Calculated properties

Task: estimate the HSE06@PBE result for GaNO4 in I-4.
Answer: computed largest spacing between adjacent energy levels near the Fermi level 6.336 eV and computed energy gap between occupied and unoccupied states 6.336 eV

Task: estimate the HSE result for a 2D slab of Sn2Ge2Te5Se3 (remark: doubtful: this k-mesh is coarse for a metal).
Answer: E_vac − EF 5.2 eV

Q: What does GGA-PBEsol give for a neutral Cd vacancy in a sheet of MgCdCl4 (24-atom cell)?
A: The thickness d from the bottommost to the topmost atom is 3.327 angstrom, the average outward relaxation of the first-neighbor shell around the defect is -0.182 angstrom and the displacement d_max of the most displaced host atom is 0.884 angstrom.

Task: estimate the HSE06@PBE result for the SrCsBr3 (001) surface in Pnma, orthorhombic (8.1 Å film).
Answer: EA 1.9 eV